compound, case, theory, "d_Ge-Ge (new bond, final state) [Å]", "d_H-Ge (new bond, final state) [Å]"
clean Ge(001)-2×1, "reaction GeH3CH3(g) → GeH2CH3* + H* (dissociative adsorption) at neighbouring atoms of two dimers in one row (bare Ge and bare Ge), 2.56 nm² cell", r2SCAN+rVV10, 2.42, 1.55